With PBE, we obtain for CsScCr2S5 (C2/m) a volume of 21.3 Å³ per atom.